Computed values

Q: What does r2SCAN give for Ni3Rh2 (space group I4/mmm, no. 139)?
A: The magnetic moment is 0.90 μB/atom.

Q: What does r2SCAN give for YMg5Pt (space group Cmcm)?
A: The n(Y 4d) per atom summed over filled states is 2.5, the E_F-referenced center of mass of the occupied Y 4d partial DOS is -2.05 eV, the n(Pt 5d) per atom summed over filled states is 9.3 and the E_F-referenced center of mass of the occupied Pt 5d partial DOS is -3.59 eV.